Computed values

Calculations on In₂Sc₄O (space group I4/mmm) with r²SCAN yield a density of 4.93 g/cm³, an energy above the convex hull of competing phases of 54 meV atom⁻¹, a cohesive energy of 4.65 eV atom⁻¹ and an electronic DOS g(E_F) of 0.19 per eV per atom.
Calculations on SnTb₅Te₅ (space group Cm) with r²SCAN+rVV10 yield a density of 7.37 g/cm³, an energy above the convex hull of competing phases of 39 meV atom⁻¹ and an electronic DOS g(E_F) of 0.23 per eV per atom.
With rev-vdW-DF2, we obtain for β-GaS (space group P63/mmc) a density of 3.85 g/cm³ and an energy above the convex hull of competing phases of -91 meV atom⁻¹. In the lab, it shows a density of 3.86 g/cm³ (298 K).
Calculations on Sc₂S₂O₁₂Se (space group Pc) with r²SCAN+rVV10 yield a density of 3.01 g/cm³, an energy above the convex hull of competing phases of -1 meV atom⁻¹ and a cohesive energy of 5.11 eV atom⁻¹.
With r²SCAN+rVV10, we obtain for ordered CdTe₀.₅S₀.₅ (space group P3m1) a density of 5.39 g/cm³, an energy above the convex hull of competing phases of 52 meV atom⁻¹ and a cohesive energy of 2.66 eV atom⁻¹.
Calculations on SnGe2Si (space group I-42d) with r²SCAN yield a density of 4.92 g/cm³, an energy above the convex hull of competing phases of 38 meV atom⁻¹ and a cohesive energy of 3.88 eV atom⁻¹.
Calculations on RhBiTe (space group P2₁3) with r²SCAN+rVV10 yield a density of 10.45 g/cm³, an energy above the convex hull of competing phases of -80 meV atom⁻¹ and a cohesive energy of 4.06 eV atom⁻¹. In the lab, RhBiTe (pyrite type) shows a density of 10.61 g/cm³ (298 K, X-ray density).
With r²SCAN, we obtain for MoTiS₃ (space group P2₁/m) a density of 4.69 g/cm³, an energy above the convex hull of competing phases of 30 meV atom⁻¹, a cohesive energy of 5.05 eV atom⁻¹ and an electronic DOS g(E_F) of 0.36 per eV per atom.